Computed values

Task: estimate the r²SCAN result for CoMnN₂ [P4̄m2] (2 + 2 superlattice).
Answer: mass per unit volume 6.249 g cm⁻³, average nearest-neighbour interatomic distance 1.817 Å, a 2.975 Å, c 8.521 Å, average nearest-neighbor distance around Co (CN = 4) 1.838 Å and average nearest-neighbor distance around Mn (CN = 4) 1.821 Å

Task: estimate the HSE06 result for CsKRbAu3As2 [R3m] (1 + 1 superlattice).
Answer: mass per unit volume 6.697 g cm⁻³, average nearest-neighbour interatomic distance 2.914 Å, a 6.426 Å, c 20.77 Å, average nearest-neighbor distance around Rb (CN = 14) 3.748 Å and average nearest-neighbor distance around K (CN = 14) 3.747 Å

Task: estimate the HSE06 result for Sr3Ca3SeTeS4 [C2] (2 + 2 superlattice).
Answer: mass per unit volume 3.624 g cm⁻³, average nearest-neighbour interatomic distance 2.918 Å, a 7.390 Å, lattice parameter b 12.80 Å, c 14.13 Å and β (conventional cell) 100.1 deg

Task: estimate the r²SCAN result for IrRuGaTi [R3̄m] (4 + 4 superlattice).
Answer: mass per unit volume 12.09 g cm⁻³, average nearest-neighbour interatomic distance 2.587 Å, a 4.308 Å, c 42.15 Å, average nearest-neighbor distance around Ga (CN = 8) 2.635 Å and average nearest-neighbor distance around Ti (CN = 8) 2.639 Å

Q: What does HSE06 give for GaInRb₂As₂H₂ [P3m1] (2 + 2 superlattice)?
A: The mass per unit volume is 4.214 g cm⁻³, the average nearest-neighbour interatomic distance is 2.211 Å, the a is 4.222 Å, the c is 25.90 Å, the mean nearest-neighbor distance d_NN(Ga) is 1.637 Å and the mean nearest-neighbor distance d_NN(In) is 1.830 Å.

Task: estimate the r²SCAN result for Ag2AuIn [P3m1].
Answer: mass per unit volume 11.65 g cm⁻³, average nearest-neighbour interatomic distance 2.907 Å, a 3.033 Å, c 9.436 Å and average nearest-neighbor distance around In (CN = 12) 3.010 Å

Task: estimate the r²SCAN result for TiGeO₄ [P2₁] (2 + 2 superlattice).
Answer: mass per unit volume 2.888 g cm⁻³, average nearest-neighbour interatomic distance 1.764 Å, lattice parameter b 5.123 Å, β (conventional cell) 90.48 deg, average nearest-neighbor distance around Ge (CN = 4) 1.746 Å and average nearest-neighbor distance around Ti (CN = 4) 1.811 Å

Task: estimate the r²SCAN result for HgIn₄SeTeS [P2/m] (3 + 3 superlattice).
Answer: mass per unit volume 7.061 g cm⁻³, average nearest-neighbour interatomic distance 2.894 Å, a 7.390 Å, lattice parameter b 4.128 Å, c 20.78 Å and β (conventional cell) 91.18 deg

Q: What does HSE06+D3 give for In₂H₂SeS [P1] (1 + 1 superlattice)?
A: The mass per unit volume is 3.970 g cm⁻³, the average nearest-neighbour interatomic distance is 1.969 Å, the a is 3.953 Å, the lattice parameter b is 3.953 Å, the c is 10.60 Å and the average nearest-neighbor distance around Se (CN = 3) is 2.622 Å.

Q: What does r²SCAN give for Ni₂Nb [Immm]?
A: The mass per unit volume is 9.089 g cm⁻³, the average nearest-neighbour interatomic distance is 2.568 Å, the a is 2.756 Å, the lattice parameter b is 3.538 Å, the c is 7.881 Å and the average nearest-neighbor distance around Ni (CN = 12) is 2.627 Å.

Task: estimate the r²SCAN result for Zn₂Ti₄ON [Amm2] (1 + 1 superlattice).
Answer: mass per unit volume 5.808 g cm⁻³, average nearest-neighbour interatomic distance 2.175 Å, a 4.133 Å, lattice parameter b 2.987 Å, c 16.32 Å and average nearest-neighbor distance around N (CN = 6) 2.075 Å

Q: What does HSE06 give for SnMgSbAs [Cc]?
A: The mass per unit volume is 4.567 g cm⁻³, the average nearest-neighbour interatomic distance is 2.669 Å, the a is 8.947 Å, the lattice parameter b is 8.946 Å, the c is 7.571 Å and the β (conventional cell) is 125.4 deg.